Task: estimate the r2SCAN+rVV10 shifted to the HSE06 gap result for CsAlTe2 (C2/c).
Answer: index of refraction at 589 nm approximately perpendicular to the bc-plane 2.31, real part of the refractive index for E ∥ b at 589 nm 2.36 and n(589 nm) at 3° from c 2.45

Q: What does r2SCAN+U give for CuMn2O4 (Imma)?
A: The hole mass parallel to the c-axis is 1.2 m0, the m*_h,a is 4.4 m0 and the hole effective mass along [010] is 5.5 m0.

Task: estimate the r2SCAN result for NbTi2Sc (P4/mmm).
Answer: volume scaling exponent of the magnetic moment 1.67 and bulk modulus B 89.0 GPa

Q: What does r2SCAN give for SnRuNiMn (F-43m)?
A: The C11 is 234 GPa, the C12 is 149 GPa and the C44 is 103 GPa.

Q: What does r2SCAN give for GaZrLa (P4/nmm)?
A: The average QTAIM charge of La is 1.12 e, the average QTAIM charge of Zr is 0.75 e and the average QTAIM charge of Ga is -1.86 e.

Q: What does r2SCAN give for FeMnSrC2 (I-4m2)?
A: The avg. Im ε_inter for λ from 800 to 2500 nm is 18.

Q: What does r2SCAN+rVV10 give for CuC6N2H4SCl (Ima2)?
A: The bulk elastic modulus is 22 GPa.

Task: estimate the r2SCAN result for KNaCuSi4O10 (P-1).
Answer: ∂E_g/∂p 8.3 meV/GPa, calculated band gap volume deformation potential -0.30 eV, calculated dE_g^dir/d ln V 4.06 eV, volume scaling exponent of the magnetic moment 0.07 and bulk modulus B 36.5 GPa